DFT results

r²SCAN predicts that an O atom (bonded to 1 In and 2 Ga; to 2 Ga and 1 Zn without the defect; 3.61 Å from the defect) at an O vacancy holding two H (charge +2; as one H on metal and a hydroxyl; the missing O was bonded to 1 In, 1 Ga and 2 Zn; nearest metals Ga at 1.9 Å, Zn at 2.1 Å, Zn at 2.5 Å, In at 2.6 Å and Ga at 3.5 Å) in amorphous InGaZnO4 (cooled at 3 K/ps) (remark: not checked against measurements; a learned potential made the glass; includes a lasting rearrangement of the glass; without the cell's charged background, about 0.2 eV higher per unit of positive charge; with the core hole its sign may differ) has an initial-state O 1s binding-energy shift (relative to its element's mean in the defect-free film) of -0.55 eV and an initial-state O 1s binding-energy shift (relative to the same atom without the defect) of -0.24 eV.